First-principles data

| compound | system | method | remark | quadrupole coupling C_Q of ¹⁷O [MHz] |
|---|---|---|---|---|
| low-density amorphous structure of InGaZnO4 at 4.75 grams per cubic centimetre | O atom (bonded to 2 In and 1 Ga; 3.09 Å from the defect) at an O vacancy (charge 0; the missing O was bonded to 3 In; nearest metals In at 1.7 Å, In at 1.9 Å, In at 2.0 Å, Zn at 3.1 Å and Zn at 3.4 Å) | LAK on r2SCAN geometries | such values missed their lab check; a learned potential made the glass | 2.86 |